First-principles data

CH3CH2OH adsorbed on Mo(110) precovered with 2.7 CH2CHCH2 per nm², 1.12 nm² cell / optB88-vdW//rev-vdW-DF2 (remark: the same calculation in rev-vdW-DF2 missed its lab check on clean surfaces) / adsorption energy E$_{ads}$ (negative = bound) -0.76 eV / ΔE$_{ads}$ relative to the clean surface (positive = weaker adsorption) 0.20 eV
SiF4 adsorbed on Si-terminated HfSi(210) (axes b < c < a) / rev-vdW-DF2 (remark: this method missed its lab check) / adsorption energy E$_{ads}$ (negative = bound) -0.37 eV / E$_f$ [HF(g)/SiH$_4$(g)/H$_2$(g) reference] -5.52 eV
SiHMe3 adsorbed on hydroxylated monoclinic HfO2(001), with 7.6 bridging OH per nm², coverage 0.95 per nm², intact / HSE06-D3//r2SCAN+rVV10 (remark: not checked against measurements) / adsorption energy (negative if bound) -0.80 eV
cod adsorbed on Al/Cu-terminated η2-CuAl(001) (axes b < c < a), cod: 1,5-cyclooctadiene / rev-vdW-DF2 (remark: this method missed its lab check) / adsorption energy E$_{ads}$ (negative = bound) -1.38 eV / formation energy referenced to gas-phase CH$_4$ and H$_2$ 6.81 eV
Ru(chd)(CO)3 adsorbed on Ru(10-15), chd: 1,3-cyclohexadiene / rev-vdW-DF2 (remark: this method missed its lab check; some starts fell apart, so it may be short-lived) / adsorption energy E$_{ads}$ (negative = bound) -4.40 eV / ΔE$_{form}$ (ref. Ru(s), CH$_4$(g), H$_2$O(g), H$_2$(g)) 7.62 eV
CH$_3$NH$_2$* on Si/Ti-terminated Ti$_5$Si$_3$(0001) / optB88-vdW//rev-vdW-DF2 (remark: the same calculation in rev-vdW-DF2 missed its lab check; the program warned about an electronic state) / adsorption energy E$_{ads}$ (negative = bound) -1.44 eV / E$_f$ [CH$_4$(g)/NH$_3$(g)/H$_2$(g) reference] -0.41 eV
Al(C$_2$H$_5$)$_3$_ad on the IrAl(110) facet terminated by both Al and Ir and already bearing C$_2$H$_5$ at a surface density of 3.9 nm⁻², surface cell area 1.02 nm² / rev-vdW-DF2 (remark: this method missed its lab check on clean surfaces; an adsorbed state may be short-lived; it may split as it lands) / adsorption energy E$_{ads}$ (negative = bound) -1.04 eV
SiMe3Cl adsorbed on amorphous Ta2O5 with 4.7 OH per nm², coverage 0.79 per nm², intact / r2SCAN+rVV10 (remark: not checked against measurements; one small patch, and a learned potential made the glass; the surface is metastable, as it has a lower form; at best metastable, as a reacted form is lower in r2SCAN+rVV10) / adsorption energy (negative if bound) -0.80 eV